- cubic Y2O3 [Ia-3], F on O's site next to Ge on Y's site, charge 0, on the Y site with 6 O at 2.28 Å, atom: Y with 5 O at 2.23 to 2.32 Å and 1 F at 2.25 Å, 2.2 Å from the defect: PBEsol ΔSCF on r2SCAN geometries (remark: such values missed their lab check, which had only other elements) Y 3d XPS chemical shift vs. the equivalent site in the defect-free crystal 0.22 eV, Y 3d core-level binding energy shift relative to the average over Y sites in the perfect crystal 0.19 eV
- tetragonal SnO, yttrium–yttrium defect pair (Y_Sn–Y_Sn), charge 0, atom: Y with 5 O at 2.17 to 2.28 Å, part of the defect: PBEsol ΔSCF on r2SCAN geometries (remark: such values missed their lab check, which had only other elements; less sure, as charge may have moved towards the hole) Y 3d XPS chemical shift vs. Y on the Sn site (q = +1) -0.54 eV
- hexagonal La2O3 [P-3m1], Y on La's site next to a vacancy of O, charge -2, on the O site with 6 La at 2.73 Å, atom: Y with 5 O at 2.22 to 2.53 Å, part of the defect: PBEsol ΔSCF on r2SCAN geometries (remark: such values missed their lab check, which had only other elements; less sure, as charge may have moved towards the hole) Y 3d XPS chemical shift vs. Y on the La site (q = 0) -1.35 eV